Simulation summary

Compound & Symmetry & Case & Theory & Remark & Ionization potential [eV] \\
\hline
La2FePdO6 & R-3 & (11-20) surface, 5.6 Å film & r2SCAN & not the ground state & 5.27 \\
MgVO$_3$ & Cmcm & (110) slab, thickness t = 9.3 Å & PBEsol+SOC & - & 3.93 \\
CsAlSe$_2$ & C2/c & (001) slab, thickness t = 22.2 Å & LDA & - & 5.31 \\
MgSnGe2O6 & R3 & sheet, 3 layers & HISS & doubtful & 6.92 \\
Ga$_3$N$_2$P & P3m1 & (11-20) slab, thickness t = 5.1 Å & LDA & - & 5.41 \\
Ga$_6$P$_5$Sb & Cm & (010) slab, thickness t = 17.6 Å & HISS & - & 5.31 \\
CsO$_4$Br & I4$_1$/amd & (001) slab, thickness t = 11.1 Å & BLYP & - & 7.14 \\
Lu$_2$CAt$_2$ & P-3m1 & 2D slab, 1-layer slab & OFR2 & - & 4.26 \\
La$_3$CuO$_6$ & - & (110)-oriented film, thickness t ≈ 10 Å (ordered-cell indices) & OFR2 & - & 5.07 \\
ordered CdSe$_{0.5}$Te$_{0.5}$ & Cm & (010) slab, thickness t = 6.7 Å & HISS & - & 6.30 \\
double perovskite LiLa$_2$NbO$_6$ & - & (010) slab, thickness t = 8.6 Å & r2SCAN & - & 5.70 \\
CoI2O6 & P21 & (100) surface, 10.8 Å film & r²SCAN+rVV10 & - & 5.59 \\
YSc4AlN6 & C2/m & (100) surface, 14.2 Å film & r2SCAN & - & 3.15 \\
Cs$_2$VOF$_5$ & I4mm & (100) slab, thickness t = 6.2 Å & optPBE-vdW & - & 7.70 \\
CaSb2F12 & - & neutral F vacancy (site 1 of 6) in a sheet, 30-atom cell & LDA & doubtful & 8.36 \\
TlCdAsBr$_6$ & P312 & (11-20) slab, thickness t = 3.5 Å & LDA & - & 6.71 \\